Computed values

Task: estimate the HSE06 ΔSCF on r2SCAN+rVV10 geometries result for a C atom (in C3H9Al; bonded to 3 H and Al; C-Al 1.96 Å; one of 2 alike) of the adsorbed product of the step O-SiMe3* + Al2Me6 → O-Al2Me5* + SiMe4 (earlier: SiMe3(NMe2) binds at O-H and loses NMe2 as HNMe2) on OH-terminated α-cristobalite SiO2(101) bearing 4.9 single Si–OH groups per square nanometer (surface concentration Γ = 0.61 nm⁻²) (remark: not checked against measurements; the product may have lower forms).
Answer: core-level C 1s binding-energy shift (relative to C bonded to 3 H and Al in gaseous Al2Me6) -0.21 eV

Task: estimate the RPBE ΔSCF on r2SCAN+rVV10 geometries result for a C atom (in C8H24N4Ta; bonded to 3 H and N; one of 8 alike) of the adsorbed product of the step Ta(NMe2)5 → Ta(NMe2)4* + NMe2* on bare Ru(0001) (coverage 0.99 per nm²) (remark: not checked against measurements; the product may have lower forms).
Answer: C 1s BE shift (adsorbate-free surface WF added, ref. C bonded to 3 H and N in PDMAT gas) -0.07 eV

Task: estimate the r2SCAN ΔSCF on r2SCAN+rVV10 geometries result for a C atom (bonded to 2 H, N and C; one of 3 alike) of intact adsorbed Hf(NEtMe)4 on bare monoclinic HfO2(-111) (coverage 0.76 per nm²) (remark: not checked against measurements).
Answer: C 1s XPS peak shift in binding energy, referenced to C with bonds to 2 H, N and C in Hf(NEtMe)4 vapour -0.33 eV, initial-state part of the C 1s shift (relative to C bonded to 2 H, N and C in gaseous Hf(NEtMe)4) 0.61 eV and final-state (screening) part of the C 1s shift (relative to C bonded to 2 H, N and C in gaseous Hf(NEtMe)4) -0.94 eV

Task: estimate the RPBE ΔSCF on r2SCAN+rVV10 geometries result for a C atom (bonded to 3 H and O) of intact adsorbed SiMe3(OMe) on clean (110) surface of molybdenum (surface concentration Γ = 0.89 nm⁻²) (remark: not checked against measurements).
Answer: core-level C 1s binding-energy shift (relative to C bonded to 3 H and O in gaseous SiMe3(OMe), after adding the adsorbate-free surface's work function) -1.11 eV